cubic carborundum (F-43m), recoil event initiated on the carbon sublattice, bonded to 4 Si, 184-atom cell at 0 K, kicked along [0.75 0.4 1], 54° from pointing at a bonded neighbour, on a line that passes 1.0 Å from the C atom 2.9 Å ahead, one trajectory after a recoil of 27.1 eV / r2SCAN molecular dynamics / instantaneous KE of the primary recoil (t = 2.16 fs) 25.21 eV / instantaneous KE of the primary recoil (t = 3.24 fs) 23.42 eV / instantaneous KE of the primary recoil (t = 4.92 fs) 20.66 eV / instantaneous KE of the primary recoil (t = 7.31 fs) 17.65 eV / instantaneous KE of the primary recoil (t = 10.59 fs) 14.01 eV / instantaneous KE of the primary recoil (t = 15.87 fs) 8.16 eV